[PET-OMat-S (machine-learned potential)] Mg6In2N (Fm-3m): formation energy = -0.27 eV/atom
[DFT (LDA)] Sc2O2ClBr (P4mm) (remark: doubtful: it includes the strain energy of another functional's geometry): formation energy = -3.17 eV/atom
[DFT (LDA)] Mg4TaNbN6 (C2): formation energy = -1.56 eV/atom
[BEEF-vdW] Hf2Ag (I4/mmm): formation energy = -0.09 eV/atom
[PET-OMAD-S (machine-learned potential)] Pb2SeS (C2/m): formation energy = -0.54 eV/atom
[hybrid DFT (HSE06)] LaScO3 (R-3): formation energy = -3.56 eV/atom
[DFT-PBEsol] CdPbF6 (R-3): formation energy = -1.85 eV/atom
[PBEsol+D3(BJ)] Cu2InAlS2Se2 (C2) (remark: doubtful: it includes the strain energy of another functional's geometry): formation energy = -0.55 eV/atom
[MACE-MPA-0 (machine-learned potential)] LuSc2Co3C6 (C2): formation energy = -0.39 eV/atom
[AM05] GaNbF6 (Fm-3m): formation energy = -2.81 eV/atom
[LAK] LaAlWO6 (P312) (remark: doubtful: it includes the strain energy of another functional's geometry): formation energy = -3.16 eV/atom
[DFT-PBEsol] CdZr3N (Pmmm): formation energy = -0.89 eV/atom
[DFT (LDA)] RbSrCO3F (P-6m2): formation energy = -2.77 eV/atom
[WC] Cu3In2RhO6 (C2/m) (remark: doubtful: it includes the strain energy of another functional's geometry): formation energy = -1.04 eV/atom
[r²SCAN+rVV10] BeS (P-3m1): formation energy = -1.15 eV/atom [measured: BeS (zincblende, F-43m): formation enthalpy = -1.21 eV/atom (298.15 K, solution calorimetry)]
[BEEF-vdW] YHfPt4Zn2 (P-6m2): formation energy = -0.89 eV/atom